First-principles data

PtSeTe(010) surface (P21/m), film thickness 7.8 Å | AM05 | calculated energy band gap: 0.0 eV
MnSrF6(11-20) surface (R-3m), film thickness 7.1 Å | HSE06 hybrid DFT | total magnetic moment per atom: 0.4 μB per atom